First-principles data

BEEF-vdW predicts that MnScO2F (Cc, no. 9) has a net spin moment of 0.00 μ_B/atom.
r2SCAN meta-GGA gives Ca8PdSnO12 (R-3, no. 148) a net spin moment of 0.00 μ_B/atom.
r2SCAN+rVV10 gives NaCl-type LaSb a net spin moment of 0.00 μ_B/atom.
r2SCAN meta-GGA gives Cs2Li2Ge (P-3m1) a net spin moment of 0.00 μ_B/atom.
r2SCAN meta-GGA predicts that Nb3Fe8Al9 (P4/mmm, no. 123) has a net spin moment of 0.00 μ_B/atom.
r2SCAN meta-GGA predicts that LiTiTe2 (P-3m1, no. 164) (remark: the magnetic order is undecided) has a net spin moment of 0.25 μ_B/atom.
r2SCAN+U predicts that Na2W4O13 (Fmm2, no. 42) has a net spin moment of 0.00 μ_B/atom.
DFT (PBE) gives Li2MnH5 (Cmcm, no. 63) a net spin moment of 0.00 μ_B/atom.